First-principles data

Compound  Symmetry  Theory  Remark  Result
MnBa2F7  C2/c, No. 15  r2SCAN+U  the magnetic order is undecided  largest site-resolved magnetic moment 3.26 Bohr magnetons; magnetization 0.30 T; energy of the lowest non-ferromagnetic order relative to the ferromagnetic state 0.0 meV per magnetic atom
RuK3O3  P42/mnm, No. 136  r2SCAN meta-GGA  -  largest site-resolved magnetic moment 1.55 Bohr magnetons; magnetization 0.00 T; energy of the lowest non-ferromagnetic order relative to the ferromagnetic state -63 meV per magnetic atom
Mn3Co2Al3  P4/mmm  r2SCAN meta-GGA  -  largest site-resolved magnetic moment 3.79 Bohr magnetons; magnetization 0.00 T; magnitude of the spin polarization at the Fermi level 0.00 %; energy of the lowest non-ferromagnetic order relative to the ferromagnetic state -182.4 meV per magnetic atom
RhAg2SiSe5  P-1, No. 2  r2SCAN+rVV10  the magnetic order is undecided  largest site-resolved magnetic moment 0.15 Bohr magnetons; magnetization 0.00 T; magnitude of the spin polarization at the Fermi level 57 %; energy of the lowest non-ferromagnetic order relative to the ferromagnetic state 2 meV per magnetic atom
NiScSe  I4/mmm  r2SCAN+rVV10  -  largest site-resolved magnetic moment 0.69 Bohr magnetons; magnetization 0.00 T; energy of the lowest non-ferromagnetic order relative to the ferromagnetic state -67 meV per magnetic atom
Rh3CoO6  C2/m, No. 12  r2SCAN+U  -  largest site-resolved magnetic moment 2.60 Bohr magnetons; magnetization 0.40 T; magnitude of the spin polarization at the Fermi level 78 %; energy of the lowest non-ferromagnetic order relative to the ferromagnetic state 14 meV per magnetic atom
Ni3ZrO5  P21/c  r2SCAN+U  -  largest site-resolved magnetic moment 1.65 Bohr magnetons; magnetization 0.00 T; energy of the lowest non-ferromagnetic order relative to the ferromagnetic state -96 meV per magnetic atom
Ni3Fe3Sb4  C2/m, No. 12  r2SCAN+rVV10  the magnetic order is undecided  largest site-resolved magnetic moment 2.84 Bohr magnetons; magnetization 0.57 T; magnitude of the spin polarization at the Fermi level 26 %
CuTiO5Te  P21/c, No. 14  r2SCAN+rVV10  -  largest site-resolved magnetic moment 0.64 Bohr magnetons; energy of the lowest non-ferromagnetic order relative to the ferromagnetic state -17 meV per magnetic atom
molybdenum oxydibromide  P42/mcm, No. 132  r2SCAN+U+rVV10  -  largest site-resolved magnetic moment 1.50 Bohr magnetons; magnetization 0.00 T; energy of the lowest non-ferromagnetic order relative to the ferromagnetic state -2 meV per magnetic atom
VLaF7  Pmmn, No. 59  r2SCAN+U+rVV10  -  largest site-resolved magnetic moment 0.76 Bohr magnetons; magnetization 0.00 T; energy of the lowest non-ferromagnetic order relative to the ferromagnetic state -11 meV per magnetic atom
Sc2MnNi2Ga  P-3m1  r2SCAN meta-GGA  the magnetic order is undecided  largest site-resolved magnetic moment 3.25 Bohr magnetons; magnetization 0.00 T; magnitude of the spin polarization at the Fermi level 0.00 %; energy of the lowest non-ferromagnetic order relative to the ferromagnetic state -173 meV per magnetic atom
Au2CoFe  P4/nmm, No. 129  r2SCAN meta-GGA  the magnetic order is undecided  largest site-resolved magnetic moment 3.16 Bohr magnetons; magnetization 1.00 T; magnitude of the spin polarization at the Fermi level 36 %; energy of the lowest non-ferromagnetic order relative to the ferromagnetic state 0.0 meV per magnetic atom
Ru2AgGe  Fm-3m  r2SCAN meta-GGA  -  largest site-resolved magnetic moment 0.59 Bohr magnetons; magnetization 0.26 T; magnitude of the spin polarization at the Fermi level 35 %; energy of the lowest non-ferromagnetic order relative to the ferromagnetic state 9 meV per magnetic atom
Nb3TiSe6  P6322, No. 182  r2SCAN+rVV10  -  largest site-resolved magnetic moment 0.82 Bohr magnetons; magnetization 0.00 T; magnitude of the spin polarization at the Fermi level 0.00 %; energy of the lowest non-ferromagnetic order relative to the ferromagnetic state -61 meV per magnetic atom
Sc6MnNi  Imm2  r2SCAN meta-GGA  -  largest site-resolved magnetic moment 4.01 Bohr magnetons; magnetization 0.18 T; magnitude of the spin polarization at the Fermi level 13 %